First-principles data

Formula  Symmetry  Case  Method  Remark  Result
tetragonal Rb₂PoI₆  #87  -  PBEsol  doubtful  hole mass (harmonic mean over directions) 1.030 m_e
tetragonal Ca₄BiTeSBr  #119  -  MACE-MPA-0 (machine-learned potential)  -  bulk modulus 36 GPa
tetragonal AgIn₂PSe₂  #119  biaxially strained by +0.5% in the (001) plane  CAM-B3LYP  -  calculated smallest direct gap 3.413 eV
Ga4P3As  R-3m  -  SCAN+rVV10  -  formation energy 0.01 eV/atom